First-principles data

Cs2TlMoF6 (space group Fm-3m); r2SCAN+U; elastic constant (C11) 76.8 GPa; elastic constant (C12) 19.6 GPa; elastic constant (C44) 7.6 GPa
AgVOF4 (space group No. 14); r²SCAN; elastic constant (C46) 3.8 GPa
Sr2RhPdSn4 (space group No. 38); r²SCAN; elastic constant (C11) 93.1 GPa; elastic constant (C12) 68.7 GPa; elastic constant (C13) 31.4 GPa; elastic constant (C22) 118 GPa; elastic constant (C23) 38.0 GPa; elastic constant (C33) 71.2 GPa
C20H18N2O6 (space group No. 2); r2SCAN+rVV10; elastic constant (C45) 7.4 GPa; elastic constant (C46) -3.5 GPa; elastic constant (C56) -3.5 GPa
Rb2CuBr3 (space group Pnma); r2SCAN+rVV10; elastic constant (C44) 10.0 GPa; elastic constant (C55) 12.0 GPa; elastic constant (C66) 8.4 GPa
ZnMoO4 (space group No. 15); r2SCAN+rVV10; elastic constant (C11) 234 GPa; elastic constant (C12) 28.3 GPa; elastic constant (C13) 119 GPa; elastic constant (C22) 42.8 GPa; elastic constant (C23) 32.4 GPa; elastic constant (C33) 168 GPa
BaSrZn3 (space group No. 63); r2SCAN+rVV10; elastic constant (C44) 12.0 GPa; elastic constant (C55) 14.2 GPa; elastic constant (C66) 11.6 GPa
Sr2Cu2HfS5 (space group No. 12); r²SCAN; elastic constant (C11) 98.2 GPa; elastic constant (C12) 39.8 GPa; elastic constant (C13) 48.9 GPa; elastic constant (C22) 149 GPa; elastic constant (C23) 30.4 GPa; elastic constant (C33) 88.9 GPa
Zr4C2P (space group No. 63); r²SCAN; elastic constant (C11) 344 GPa; elastic constant (C12) 102 GPa; elastic constant (C13) 98.1 GPa; elastic constant (C22) 283 GPa; elastic constant (C23) 134 GPa; elastic constant (C33) 289 GPa
FeRhIrPd (space group No. 99); r²SCAN; elastic constant (C11) 417 GPa; elastic constant (C12) 111 GPa; elastic constant (C13) 180 GPa; elastic constant (C33) 324 GPa; elastic constant (C44) 131 GPa; elastic constant (C66) 85.2 GPa
Y2FeIrO7 (space group No. 74); r2SCAN+U; elastic constant (C11) 316 GPa; elastic constant (C12) 124 GPa; elastic constant (C13) 125 GPa; elastic constant (C22) 328 GPa; elastic constant (C23) 121 GPa; elastic constant (C33) 331 GPa
FeIn2SnO6 (space group P1); r2SCAN+U; elastic constant (C24) 3.3 GPa; elastic constant (C25) -4.5 GPa; elastic constant (C26) 0.1 GPa; elastic constant (C34) 1.1 GPa; elastic constant (C35) -6.4 GPa; elastic constant (C36) -2.4 GPa